Calculated properties

Crystal	Symmetry	Case	Functional	Remark	Result
alpha-Al2O3	R-3c, rhombohedral	O-site N (N(O)), neutral charge state, 1 unpaired electron, defect concentration 1 × 10²⁰ cm⁻³	HSE06 (partly with r²SCAN force constants) + T-matrix and Boltzmann transport	the same calculation in r2SCAN missed its lab check; leaves out scattering by the defect's spin or reorientation	κ_lat perpendicular to c at 300 K 35.8 W/mK; phonon thermal conductivity parallel to the c-axis at T = 300 K 37.5 W/mK
amorphous SiO2 surface with an OH density of 4.1 nm⁻²	-	reaction O-H* + Mo(C6H6)2 → O-Mo(C6H6)(C6H6·H)*, 1.45 nm² supercell	ωB97M-V//r²SCAN+rVV10	r2SCAN+rVV10 missed its lab check on barriers; a lower path may exist; one patch of a glass that a learned potential made; the slab has a lower form	activation barrier relative to the adsorbed state 1.22 eV
model of the native oxide film on cobalt, wurtzite CoO(0001) with bridging OH at a surface density of 5.7 nm⁻²	-	reaction O-H* + MoO2Cl2 → O-MoO2Cl* + HCl, 1.40 nm² slab cell, gas phase at 10 Pa	transition-state theory on optB88-vdW//r²SCAN+rVV10	r2SCAN+rVV10 missed its lab check on sticking probabilities; a lower path may exist; a structure isn't fully relaxed; includes a rearrangement of the surface; other bonds change too; this method nearly closes the oxide's gap	Arrhenius parameter Ea for the rate constant from the adsorbed state at 250 °C 1.35 eV; log10 of the forward rate constant from the adsorbed state (s⁻¹) at 250 °C -1.0
acetone adsorbed on bare monoclinic WO3(001)	-	undissociated, 0.92 molecules/nm²	r²SCAN+rVV10	-	surface deformation energy 0.24 eV; adsorbate distortion energy 0.07 eV; interaction energy of adsorbate and substrate frozen in their adsorbed geometries -1.71 eV; nonlocal dispersion component of E_ads -0.34 eV
non-crystalline Ga-Zn oxide of metal composition Ga:Zn = 1:5	-	O atom (bonded to 1 Ga and 2 Zn; 3.48 Å from the defect) at an O vacancy (charge +2; the missing O was bonded to 1 Ga and 2 Zn; nearest metals Zn at 2.0 Å, Ga at 2.0 Å, Zn at 2.5 Å, Zn at 3.2 Å and Ga at 3.2 Å)	HSE06 on r²SCAN geometries	such values missed their lab check; a learned potential made the glass; the sign means little, as η is near 1	¹⁷O quadrupole coupling constant (C_Q) -4.40 MHz
reaction Al(N(CH3)2)(acac)* → Al(acac)* + N(CH3)2* on Al-terminated θ-CuAl2(001)	-	acac: acetylacetonate	harmonic transition-state theory on RPBE//rev-vdW-DF2	the surface itself rearranges	log10 of the reverse reaction rate per site in s⁻¹ at unit coverages and 300 °C 10.3
Cu(111) (clean surface)	-	H2O adsorbed on a full inhibitor layer of trichloro(propyl)silane (bound by Si(nPr)Cl3 → SiC3H7Cl2* + Cl*; 2.0 per nm²), 1.48 nm² supercell	transition-state theory on r²SCAN+rVV10	this method missed its lab check on layers' densities and losses; includes a rearrangement of the surface	log10 of the rate coefficient for molecular desorption in s⁻¹ at 150 °C 12.6
4H-CSi	P6_3mc, hexagonal	defect pair of an interstitial N atom and C-site F (N(i)–F(C)), 4H polytype, charge +1, spin 1/2, on the hexagonal site of C, about Cs symmetry, nucleus: C with 4 Si at 1.87 to 1.90 Å, 2.53 Å from the atom with the most spin	r²SCAN on HSE06 geometries	a lower, rearranged state exists; in a test radical the isotropic part was over 25% off the all-electron value	isotropic ¹³C hyperfine coupling constant 36.5 MHz; dipolar part of the ¹³C hyperfine interaction, (A∥ − A_iso)/2 10.2 MHz
second transition state in the aqueous cleavage of the Si-N bond of Si(NH2)2(OH)-NHSiH3 (a cluster model of silicon nitride) by acid hydrolysis with H3O⁺	-	no further explicit waters, etchant at 1 mol/L, associative path; at this point: H transfer	B3LYP-D4/C-PCM	-	length of the Si–N bond to the leaving group 1.915 Å; imaginary-mode frequency νi (magnitude) 1586 cm-1
hexagonal AlN	P6_3mc, hexagonal	Ge substituting for N at a prismatic stacking fault (PSF) on (11-20), 1/2[1-101] translation, in the -1 charge state	HSE06 on r²SCAN geometries	not checked against measurements	E_seg at the site nearest the fault plane, negative for binding -1.236 eV
β-Ga2O3	C2/m	Mo on Ga's site, on the 4i site with 4 O neighbours at a mean 1.85 Å	HSE06	less sure for a partly filled d or f shell; the host's gap may be too narrow	(2+/3+) CTL above the VBM 1.70 eV; (2+/3+) CTL below the CBM 2.53 eV; (+/2+) CTL above the VBM 2.68 eV; (+/2+) CTL below the CBM 1.55 eV
Ga–Tl pair (neutral atoms, isolated)	-	lowest electronic state found, head-on collision, vs. center-of-mass energy	scalar-relativistic LDA	not checked against measurements; lacks spin-orbit coupling, which matters here	turning-point distance for a collision energy of 1 eV 1.952 Å; turning-point distance for a collision energy of 3 eV 1.842 Å; turning-point distance for a collision energy of 10 eV 1.644 Å; turning-point distance for a collision energy of 30 eV 1.418 Å; turning-point distance for a collision energy of 100 eV 1.157 Å
AsH3 adsorbed on bare bixbyite Y2O3(111)	-	coverage 0.52 per nm², reacted: split into AsH2 (on Y) and H (on O), 1 As-H bond opened	ωB97M-V//r²SCAN+rVV10	not checked against measurements; other products may be lower	reactive adsorption energy from the gas (negative if exothermic) -2.05 eV
gas-phase reaction Se(SiMe3)2 → Se(SiMe3) + SiMe3	-	-	a collision-limit estimate on PBE0-D3(BJ)	not checked against measurements	upper-bound log10 k(p→∞) at 200 °C, with k in s⁻¹ -17.7; upper-bound log10 k(p→∞) at 300 °C, with k in s⁻¹ -11.2; upper-bound log10 k(p→∞) at 400 °C, with k in s⁻¹ -6.6
Ti at the hcp Ru Σ13 (31-40)[0001] symmetric tilt boundary	-	energetically preferred site, 0.83 nm² of boundary area per solute atom	r2SCAN	-	shortest Ti–Ru interatomic distance involving the solute 2.65 Å; Bader partial charge of the Ti impurity atom 1.48 e; Hirshfeld magnetic moment of the titanium solute 0.00 Bohr magnetons; volume of the Voronoi polyhedron around the Ti solute 16.2 Å³
orthorhombic Si2Ti	Cmcm, orthorhombic	randomly located titanium vacancy defects (V_Ti), Ti-site fraction 36%, overall site fraction 12.1/100	PBEsol	a cell changed shape, which a film might not allow	density 3.65 g/cm³; ΔV/V0 vs. the defect-free crystal with equal site count (uncertainty ≥ 0.5 percentage points) -5.8 %
the gas-phase reaction Al(CH3)ClF → AlClF + CH3	-	-	a collision-limit estimate on CCSD(T)//PBE0-D3(BJ) with Lindemann falloff	not checked against measurements	log₁₀ kub (s⁻¹), upper bound at T = 300 °C and p(N2) = 100 Pa -14.5
the reaction MoO(OH)F2* → MoO2F2* + H* on Mo(110)	-	-	harmonic transition-state theory on r²SCAN+rVV10//rev-vdW-DF2	the same calculation in rev-vdW-DF2 missed its lab check on barriers	log10 of the forward rate coefficient in s⁻¹ at 200 °C 6.7; log10 of the forward rate coefficient in s⁻¹ at 300 °C 7.8; log10 of the forward rate coefficient in s⁻¹ at 400 °C 8.7; log10 of the reverse reaction rate per site in s⁻¹ at unit coverages and 300 °C -2.6
clean (111) facet of bixbyite-structured In2O3	-	surface In atom (bonded to 5 O; 0.9 Å below the surface's top heavy atom; one of 12 alike)	PBEsol ΔSCF on r²SCAN+rVV10 geometries	-	indium 3d5/2 core-electron binding energy shift (ΔCEBE) from the same level in the substrate 0.20 eV
diamond cubic Si	Fd-3m, cubic	defect pair of an interstitial H atom and an interstitial Fe atom (H(i)–Fe(i)), charge 0, spin 3/2, about Cs symmetry, nucleus: Si with 3 Si at 2.36 to 2.42 Å and 1 Fe at 2.44 Å, 2.44 Å from the atom with the most spin	r²SCAN on HSE06 geometries	-	atomic spin population (Voronoi partitioning) 0.137 electrons
model Ru native oxide: disordered RuO2 overlayer on Ru(0001), 3.8 OH per nm²	-	reaction Ru(tmm)(CO)3 → Ru(tmm)(CO)2* + CO (Ru(tmm)(CO)3 = tricarbonyl(trimethylenemethane)ruthenium) at a full inhibitor layer of acetic acid (bound by AcOH + OH* → C2H3O2* + H2O; 3.8 per nm²), less one molecule per cell,, 1.57 nm² supercell	rev-vdW-DF2//r²SCAN+rVV10	not checked against measurements; from a constrained structure, not a true saddle; its electronic state is in doubt; one patch of a glass that a learned potential made; the reference layer relaxed to a lower form; the true top may be higher	TS energy relative to separated reactants 0.93 eV; activation barrier relative to the adsorbed state 1.54 eV; shift of the transition-state energy by the inhibitor, inhibited less uninhibited surface, each at its best site 0.34 eV
the reaction CH3NH2* → CH3NH* + H* on Si-terminated Mo3Si(110)	-	-	optB88-vdW//rev-vdW-DF2	not checked against measurements	reaction energy with each species adsorbed separately 0.19 eV
B-doped SiGe (F-43m, 2.2×10²⁰ cm⁻³, 0.926% of Si sites substituted)	-	long-range-ordered alloy, regularly spaced neutral dopants, constrained to the pristine r2SCAN cell, no SO coupling	LAK on r²SCAN geometries	the same calculation in HSE06 missed its lab check	conductivity effective mass of the undoped host with the same number of holes in the rigid-band model 0.304 mₑ; rigid-band unscreened plasma energy of the pristine host at equal hole density 0.991 eV
(Mg, Hf)-codoped wurtzite AlN (12.5% and 12.5% of cation sites, respectively) with alternating doped and undoped basal planes	-	fully relaxed Al36Mg6Hf6N48 supercell	r²SCAN+rVV10	-	crystal volume per cation-sublattice site 22.34 Å³; axial ratio c/a 1.584; average internal structural parameter u 0.3845
SiCl adsorbed on the (110) facet of tetragonal-phase MoSi2 terminated by molybdenum and silicon	-	-	rev-vdW-DF2	this method missed its lab check	reaction energy to form it from the gases SiH4, HCl and H2 -1.57 eV
InP	F-43m	under a constant hydrostatic pressure of 8 GPa, in shear on (111) along [11-2], other stresses relaxed, stress and strain counted from the hydrostatic state	r2SCAN	-	relative change in shear-plane spacing at 1.4% shear strain 0.0 %; relative change in shear-plane spacing at 3.5% shear strain 0.0 %; relative change in shear-plane spacing at 7% shear strain 0.0 %; relative change in shear-plane spacing at 10.5% shear strain -0.1 %; relative change in shear-plane spacing at 14% shear strain -0.1 %; relative change in shear-plane spacing at 17.5% shear strain -0.3 %
rock salt CNb	Fm-3m, cubic	r2SCAN-relaxed structure	HSE06 + Boltzmann transport with a constant mean free path	the same calculation in r2SCAN missed its lab check	ordinary Hall coefficient for ωcτ ≪ 1 at 295 K (RH < 0 for electrons) -0.939 ×10⁻¹⁰ m³/C
an isolated pair of neutral Ar and Ru atoms	-	lowest electronic state found, relative to the separate atoms	scalar-relativistic LDA	not checked against measurements	two-body interaction energy at 0.6 Å separation 815.2 eV; two-body interaction energy at 0.7 Å separation 493.6 eV; two-body interaction energy at 0.8 Å separation 297.3 eV; two-body interaction energy at 0.9 Å separation 178.8 eV; two-body interaction energy at 1 Å separation 110.8 eV; two-body interaction energy at 1.1 Å separation 70.06 eV
low-density amorphous InGaZnO4 (4.75 g/cm³)	-	H atom (neighbours In at 1.75 Å (which has 4 O); nearest O at 2.77 and 2.84 Å) at interstitial H (charge -1; as H on metal; nearest metals In at 1.7 Å, Ga at 2.8 Å, Ga at 3.5 Å and Zn at 3.7 Å)	LAK on r²SCAN geometries	such values missed their lab check, which had only other elements; a learned potential made the glass; usually not the lowest form at this charge	C_Q(²H) 0.057 MHz; ηQ 0.07
reaction Rh(CH2CHCHCH2)(Cp)* → Rh(CH2CHCHCH2)* + (Cp)* on Rh(211)	-	-	rev-vdW-DF2	this method puts whole depositions too far uphill	reaction energy with each species adsorbed separately -1.20 eV
Pu2C3-type C3La2	-	r2SCAN-relaxed structure	HSE06 + Boltzmann transport with a constant relaxation time	the same calculation in r2SCAN missed its lab check on Hall coefficients for a constant mean free path	ordinary Hall coefficient for ωcτ ≪ 1 at 295 K (RH < 0 for electrons) 0.851 ×10⁻¹⁰ m³/C
Al(N(CH3)2)2(Me-amd) adsorbed on Al/Rh-terminated RhAl(110)	-	Me-amd: N,N'-dimethylacetamidinate	r²SCAN+rVV10//rev-vdW-DF2	the same calculation in rev-vdW-DF2 missed its lab check on binding energies	harmonic free energy of adsorption at 10 Pa and 200 °C -0.96 eV; harmonic free energy of adsorption at 10 Pa and 300 °C -0.57 eV; harmonic free energy of adsorption at 10 Pa and 400 °C -0.18 eV